[PBEsol+SOC] SnGaY (space group P6/mmm), on the lattice of PuGaSn: density of states within about 0.2 eV of the Fermi level = 0.496 states/eV per atom
[rev-vdW-DF2] Ge3Cl4Br2 (space group P-3m1): formation energy = -0.88 eV per atom
[DFT-HSE06] CuPt-ordered In2AsSb (remark: doubtful: it includes the strain energy of another functional's geometry): formation energy = -0.27 eV per atom
[r2SCAN+D3(BJ)] C12H6S6 (space group C2/c): calculated band gap = 1.14 eV